According to transition-state theory on optB88-vdW//r2SCAN+rVV10, tetrakis(tert-butoxo)hafnium adsorbed on a full inhibitor layer of ethanol (bound by EtOH → C2H5O* + ½ H2; 6.7 per nm²) on clean W(110) (cell footprint 1.48 nm²) (remark: not checked against measurements; with estimated vibrations) has a log10(k_des/s⁻¹) for molecular desorption at 150 °C of 9.0, a log10(k_des/s⁻¹) for molecular desorption at 250 °C of 11.2 and a log10(k_des/s⁻¹) for molecular desorption at 350 °C of 12.8.

At the transition-state theory on HSE06-D3(BJ)//r2SCAN+rVV10 level, the reaction O-H* + Mo(PhEt)2 → O-Mo(PhEt)(PhEt·H)* (Mo(PhEt)2 = bis(ethylbenzene)molybdenum) at a full inhibitor layer of (dimethylamino)trimethylsilane (bound by SiMe3(NMe2) + H* → SiC3H9* + C2H7N; 2.7 per nm²), less one molecule per cell, on a-Al2O3 (7.2 OH/nm²) (cell footprint 1.11 nm², gas pressure set to 10 Pa) (remark: not checked against measurements; one patch of a glass that a learned potential made; the slab has a lower form; with estimated vibrations) shows a base-10 logarithm of the reverse rate coefficient in s⁻¹ at 250 °C of 9.5.

At the r2SCAN+rVV10 level, ZrO2 in the monoclinic P21/c phase with cation-site fractions of 3.12% La and 3.12% Ga and a compensating O-site vacancy fraction of 1.56% (zero external stress, random alloy modelled by one Zr30LaGaO63 SQS) shows a mean Born charge of lanthanum of 4.36 e, a mean Born charge of zirconium of 5.27 e, a mean Born charge of gallium of 3.71 e and a mean Born charge of oxygen of -2.64 e.

At the r2SCAN+rVV10 level, tetragonal (P42/nmc) Hf0.5Zr0.5O2 with Ga on 6.25% of the cation sites and compensating vacancies on 1.56% of the O sites (clamped to the polar phase's (111) plane at +1% biaxial strain, in its own lowest orientation, one quasi-random Hf15Zr15Ga2O63 cell) (remark: not checked against measurements; the tetragonal cell is distorted, and is tetragonal only on average) shows an orientationally averaged ε_∞ of 4.84.

At the rev-vdW-DF2 level, subsurface interstitial O under the Al-terminated Al3Ti(110) surface (the most weakly bound atom of an adsorbed layer of 10.0 O atoms/nm² (7 per cell), with the others left on the surface, most stable site 2.15 to 5 Å deep) (remark: the layer reconstructs the surface, and other reconstructions may be lower) shows an O z-coordinate relative to the top atoms of the clean slab (positive towards vacuum) of -2.56 Å, a shortest O–Al distance of 1.87 Å, a shortest O–Ti distance of 2.12 Å, a distance from O to its nearest O neighbor in the adlayer of 2.65 Å and an AIM atomic charge q_O of -1.75 e.

At the optB88-vdW//rev-vdW-DF2 level, an adlayer of atomic Cl on Al/Co-terminated CoAl(110) (0.91 nm² cell) (remark: not checked against measurements; the surface itself rearranges; at best metastable in rev-vdW-DF2; lies above a mixture of thinner and denser layers in rev-vdW-DF2) shows an adlayer formation energy per adsorbate at 12.1/nm², with gas-phase Cl2 as the reference state of -1.58 eV.

At the r2SCAN meta-GGA level, F on O's site in amorphous In-Ga oxide (In:Ga = 1:5) (charge -1, as a fluoride ion, with two electrons trapped near it, with F bonded to Ga at 2.04 Å, Ga at 2.23 Å, Ga at 2.35 Å) (remark: a learned potential made the glass; in a larger cell the conduction band may take its electrons) shows an ω_max of the defect (harmonic, host fixed) of 279 cm-1 and a net Bader charge of that fluorine atom of -0.81 e.

According to HSE06 on r2SCAN geometries, a Ga atom (bonded to 4 O; to 5 O without the defect; 2.16 Å from the defect) at an O vacancy holding two H (charge +2; as one H on metal and a hydroxyl; the missing O was bonded to 1 In and 2 Ga; nearest metals In at 2.0 Å, Ga at 2.2 Å, Ga at 2.2 Å, Ga at 3.2 Å and In at 3.3 Å) in amorphous In-Ga mixed oxide with a molar In-to-Ga ratio of 1:1 (remark: such values missed their lab check; a learned potential made the glass; the structure isn't a minimum in HSE06) has a C_Q(⁷¹Ga) of 29.4 MHz.